Simulation summary

Within SevenNet-l3i5 (machine-learned potential), CaRuPb2O6 in R-3, No. 148 is found to have a GH of 37.72 GPa, an E_VRH of 100.2 GPa, an elastic stiffness c11 of 157.8 GPa, an elastic stiffness c12 of 83.33 GPa, an elastic stiffness c13 of 63.55 GPa and an elastic stiffness c33 of 143.0 GPa.
Within SOGGA, Al4PAs2Sb in R3m is found to have a GH of 36.06 GPa, an E_VRH of 92.41 GPa, an elastic stiffness c11 of 125.0 GPa, an elastic stiffness c12 of 45.58 GPa and an elastic stiffness c13 of 39.07 GPa.